Computed values

r2SCAN meta-GGA predicts that intermetallic La4CoPd (space group C2/c, #15) has a states at the Fermi level of 1.09 per eV per atom.
r²SCAN+U predicts that Na2CeCoF8 (space group P2/m) has a mean spins with what they induce (Co) of 3 μB.
r2SCAN meta-GGA predicts that LaRuGe2Si (space group I4mm, #107) has a shear modulus of 56.7 GPa, a Young's modulus of 145 GPa, a Poisson ratio of 0.28, a density of 7.10 g/cm³, a hydrostatic bulk modulus of 108 GPa and a universal anisotropy index of 0.03.
r2SCAN meta-GGA gives the scandium iridium boride Sc3Ir5B2 (space group P4/mbm, #127) a states at the Fermi level of 0.14 per eV per atom.